Computed values

Q: What does r²SCAN+rVV10 give for trigonal Ta2ZrSe4Te2 in P3m1, no. 156?
A: The theoretical band gap Eg is 0.0 eV.

Q: What does rSCAN give for TaPtS2Te2 in P2/m?
A: The theoretical band gap Eg is 0.0 eV.